Calculated properties

DFT (r2SCAN) gives Sc3Ir4Zn (space group R-3m) a wavelength (dip in reflectance) of 400 nm and a reflectance (dip in reflectance) of 36 %. r²SCAN+U predicts that Sr3Mn2MoO9 (space group P-3m1) has a wavelength (dip in reflectance) of 520 nm and a reflectance (dip in reflectance) of 15 %. DFT (r2SCAN) predicts that CuPdRhSe4 (space group Imma) has a wavelength (dip in reflectance) of 650 nm and a reflectance (dip in reflectance) of 46 %. DFT (r2SCAN) gives Zr3RhAu2Al3 (space group P-62m) a wavelength (dip in reflectance) of 400 nm and a reflectance (dip in reflectance) of 39 %. r²SCAN+rVV10 gives La2TeS (space group R-3m) a wavelength (dip in reflectance) of 520 nm and a reflectance (dip in reflectance) of 15 %. DFT (r2SCAN) predicts that Y2ScIn (space group Imm2) has a wavelength (dip in reflectance) of 440 nm and a reflectance (dip in reflectance) of 46 %. r²SCAN+rVV10 predicts that La2SeS (space group P4/mmm) has a wavelength (dip in reflectance) of 540 nm and a reflectance (dip in reflectance) of 19 %. DFT (r2SCAN) gives Fe6CoRh (space group P4/mmm) a wavelength (dip in reflectance) of 400 nm and a reflectance (dip in reflectance) of 50 %. DFT (r2SCAN) predicts that Mg2Zr2Pd3 (space group R3m) has a wavelength (dip in reflectance) of 420 nm and a reflectance (dip in reflectance) of 39 %. DFT (r2SCAN) predicts that Ti4WC4N (space group R-3m) has a wavelength (dip in reflectance) of 560 nm and a reflectance (dip in reflectance) of 33 %. DFT (r2SCAN) predicts that Ca3MgIn (space group Cmcm) has a wavelength (dip in reflectance) of 460 nm and a reflectance (dip in reflectance) of 47 %. DFT (r2SCAN) predicts that BiCoS2 (space group R-3m) has a wavelength (dip in reflectance) of 550 nm and a reflectance (dip in reflectance) of 48 %. DFT (r2SCAN) gives LaCuAlSi2 (space group I-4m2) a wavelength (dip in reflectance) of 520 nm and a reflectance (dip in reflectance) of 47 %. r²SCAN+rVV10 predicts that Y3Te2S (space group P-3m1) has a wavelength (dip in reflectance) of 430 nm and a reflectance (dip in reflectance) of 17 %. DFT (r2SCAN) predicts that ZrRuPtZn (space group F-43m) has a wavelength (dip in reflectance) of 520 nm and a reflectance (dip in reflectance) of 43 %. DFT (r2SCAN) gives BaAu5In (space group R-3m) a wavelength (dip in reflectance) of 390 nm and a reflectance (dip in reflectance) of 44 %. DFT (r2SCAN) predicts that CaPd2As2 (space group I4/mmm) has a wavelength (dip in reflectance) of 460 nm and a reflectance (dip in reflectance) of 40 %. DFT (r2SCAN) gives Y2AgHg (space group Fm-3m) a wavelength (dip in reflectance) of 420 nm and a reflectance (dip in reflectance) of 37 %. DFT (r2SCAN) gives LaNiAsN (space group P4/nmm) a wavelength (dip in reflectance) of 700 nm and a reflectance (dip in reflectance) of 25 %. DFT (r2SCAN) predicts that RhIr2Sn4 (space group C2/m) has a wavelength (dip in reflectance) of 420 nm and a reflectance (dip in reflectance) of 42 %. DFT (r2SCAN) predicts that Y4Ga2C (space group I4/mmm) has a wavelength (dip in reflectance) of 440 nm and a reflectance (dip in reflectance) of 47 %. DFT (r2SCAN) predicts that ZrNiSn (zirconium nickel tin) (space group P63mc) has a wavelength (dip in reflectance) of 430 nm and a reflectance (dip in reflectance) of 45 %. DFT (r2SCAN) gives MgZrIn (space group Amm2) a wavelength (dip in reflectance) of 440 nm and a reflectance (dip in reflectance) of 47 %. DFT (r2SCAN) gives Pt2CuSn4 (space group R-3m) a wavelength (dip in reflectance) of 560 nm and a reflectance (dip in reflectance) of 55 %. DFT (r2SCAN) predicts that Sc5Rh2Pt (space group I4/mcm) has a wavelength (dip in reflectance) of 480 nm and a reflectance (dip in reflectance) of 45 %. DFT (r2SCAN) gives Sr2RhSi3 (space group Fmmm) a wavelength (dip in reflectance) of 520 nm and a reflectance (dip in reflectance) of 36 %. DFT (r2SCAN) predicts that LiAcPt2Si2 (space group P-3m1) has a wavelength (dip in reflectance) of 700 nm and a reflectance (dip in reflectance) of 46 %. DFT (r2SCAN) gives Y2Zn2In (space group Cmmm) a wavelength (dip in reflectance) of 570 nm and a reflectance (dip in reflectance) of 41 %. DFT (r2SCAN) gives Ta2RhGa3 (space group P63/mmc) a wavelength (dip in reflectance) of 540 nm and a reflectance (dip in reflectance) of 46 %. DFT (r2SCAN) gives TiPd9In2 (space group P4/mmm) a wavelength (dip in reflectance) of 430 nm and a reflectance (dip in reflectance) of 58 %. DFT (r2SCAN) predicts that Ti3MnCu2Al3 (space group P-62m) has a wavelength (dip in reflectance) of 400 nm and a reflectance (dip in reflectance) of 46 %. r²SCAN+rVV10 gives Y6As2Te3S (space group C2/m) a wavelength (dip in reflectance) of 480 nm and a reflectance (dip in reflectance) of 24 %.